Simulation summary

compound  symmetry  system  theory  remark  result
Ho2O3  P-3m1  (0001) surface, 11.5 Å film  GGA-PBEsol  not the ground state  surface energy per unit area 0.9 J/m²
Pd14InSb  P4/mmm  neutral Sb-on-Pd antisite (site 2 of 5), 32-atom cell, from the pure elements  HSE  doubtful: it includes the strain energy of another functional's geometry  formation energy -2.3 eV
tetragonal ordered PtS$_{0.5}$Se$_{0.5}$  P$\bar{4}$m2, No. 115  neutral Pt vacancy, 32-atom supercell, referenced to the pure elements  vdW-DF-cx  doubtful: it includes the strain energy of another functional's geometry  formation energy 1.5 eV
monoclinic AlCa$_{2}$F$_{8}$(100) surface  C2/m, No. 12  8.8 Å thick film  r²SCAN  -  workfunction 8.0 eV
trigonal Al$_{2}$In$_{2}$N$_{3}$P  P3m1, No. 156  neutral P antisite on the In site (4-fold site), 32-atom supercell, referenced to the pure elements  HSE  doubtful: it includes the strain energy of another functional's geometry  formation energy -2.1 eV
orthorhombic Ag$_{2}$AuPt  Pmm2, No. 25  Ni substitutional on Ag (next to 6 Ag, 4 Au and 2 Pt), 1 of 16 replaced  HSE  -  density of states N(E) averaged over approximately E$_{F}$ ± 0.4 eV 0.305 states/eV per atom
tetragonal CdFrP(100) surface  P4/nmm, No. 129  6.7 Å thick film  HSEsol+SOC  -  valence band maximum below the vacuum level 3.5 eV
monoclinic Pt$_{3}$Ni$_{3}$CoFe  C2/m, No. 12  -  GGA-PBEsol  -  bulk modulus 242 GPa
tetragonal MnBaPF(100) surface  P4/nmm, No. 129  3.9 Å thick film  r²SCAN  -  magnetic moment per atom 1.0 Bohr magnetons per atom
tetragonal Sn$_{2}$Mn  I4/mcm, No. 140  Be substitutional on Sn, 1 of 16 replaced  r²SCAN+rVV10  doubtful  substitution energy 1.1 eV
tetragonal Al$_{5}$CoNb  P4/mmm, No. 123  neutral Al vacancy (11-fold site), 28-atom supercell, referenced to the pure elements  PET-OMat-S (machine-learned potential)  -  formation energy 1.7 eV
beta-GaS  P63/mmc  Ca substituting for Ga, 1 in 16  r²SCAN+D3(BJ)  -  net spin magnetic moment per cell 1 μB; maximum atom-resolved spin moment 0.169 μB
triclinic BaAsP$_{2}$  P$\bar{1}$, No. 2  -  PET-OMat-S (machine-learned potential)  -  bulk modulus 39 GPa
tetragonal IrUSi$_{3}$(100) surface  I4mm, No. 107  8.2 Å thick film  GGA-PBEsol  -  magnetic moment per atom 0.4 Bohr magnetons per atom
triclinic Ga$_{2}$MnS$_{3}$Te  P1, No. 1  neutral S vacancy (site 2 of 3), calculated in a cell of 35 atoms  HISS  -  calculated maximum bandgap in the neighbourhood of the Fermi energy 2.693 eV; calculated HOMO-LUMO gap 2.693 eV; net spin magnetic moment per cell 25 μB; maximum atom-resolved spin moment 4.537 μB
wolframite-type NbScO$_{4}$  -  Er substitutional on Sc, 1 of 4 replaced  MACE-MPA-0 (machine-learned potential)  -  substitution energy -0.4 eV
BaMg2Ag4Zn  R-3m  Li substituting for Ag (13-fold site), 1 in 16  GGA-PBEsol  -  density of states N(E) averaged over approximately E$_{F}$ ± 0.4 eV 0.440 states/eV per atom
hexagonal SnPd(11$\bar{2}$0) surface  P6$_{3}$/mmc, No. 194  6.1 Å thick film  r²SCAN  -  mean nearest-neighbour distance 2.677 Å; vertical distance between the film's topmost and bottommost nuclei 3.952 Å; separation of the closest pair of atoms 2.664 Å
Sb2Te3  P-3m1  sheet, 3 layers  r²SCAN+D4  -  valence band maximum below the vacuum level 4.8 eV
monoclinic Co$_{4}$ScY$_{3}$Mg$_{6}$  Cm, No. 8  -  HSE  -  calculated band gap 0.0 eV
tetragonal RuBa$_{2}$N$_{2}$  I4/mmm, No. 139  -  WC  -  calculated HOMO-LUMO gap 0.000 eV
rhombohedral PdRbF$_{6}$(11$\bar{2}$0) surface  R$\bar{3}$m, No. 166  11.6 Å thick film  HSE03  doubtful: the cells may be in different spin or electronic states, so their differences needn't come from the stated change  density of states N(E) averaged over approximately E$_{F}$ ± 0.2 eV 0.595 states/eV per atom
monoclinic Ta$_{2}$Zn$_{3}$O$_{8}$  C2/c, No. 15  Ge substitutional on Zn (site 1 of 2), 1 of 6 replaced  GGA-PBEsol  -  substitution energy 1.6 eV
monoclinic Y$_{3}$LaCa$_{4}$Te$_{7}$S  C2/m, No. 12  middle pair  GGA-PBEsol  -  density of states N(E) averaged over approximately E$_{F}$ ± 0.4 eV 0.433 states/eV per atom; binding energy E$_{b}$ of the defect pair (negative for attraction) 0.261 eV